Within DFT (PBEsol), monoclinic GaIrCa₂O₆ (C2/m) is found to have a volume of 11 Å³/atom. Cl-site F in tetragonal NbCs₂ClI₅ (I4mm) (1 out of 4) was studied in r2SCAN+SOC (remark: doubtful: it includes the strain energy of another functional's geometry), where its substitution energy equals -2.0 eV.